We ran r²SCAN on the F_O–Si_Y center in C-type Y₂O₃ (charge -2, on the Y site with 6 O at 2.25 to 2.33 Å) (remark: such values missed their lab check) and found that its initial-state O 1s binding-energy shift from the perfect crystal (one atom 2.7 Å from the defect's centre) is 0.18 eV, its initial-state O 1s binding-energy shift from the perfect crystal (one atom 2.9 Å from the defect's centre) is 0.18 eV, its initial-state O 1s binding-energy shift from the perfect crystal (mean over 2 atoms 3.0 Å from the defect's centre) is -1.04 eV, its initial-state O 1s binding-energy shift from the perfect crystal (one atom 3.3 Å from the defect's centre) is -0.40 eV, its initial-state O 1s binding-energy shift from the perfect crystal (one atom 3.4 Å from the defect's centre) is -0.41 eV and its initial-state O 1s binding-energy shift from the perfect crystal (one atom 4.0 Å from the defect's centre) is -1.25 eV.